Simulation summary

1. 2H-YCuO2, 300 K: r²SCAN median heat-carrier MFP 200 nm, median group velocity of heat-carrying phonons 3.4 km s⁻¹, thermal-conductivity-weighted median phonon lifetime 48 ps
2. Cu2ZnSnSe3S (P1), 300 K: r²SCAN median heat-carrier MFP 220 nm, median group velocity of heat-carrying phonons 2.4 km s⁻¹, thermal-conductivity-weighted median phonon lifetime 91 ps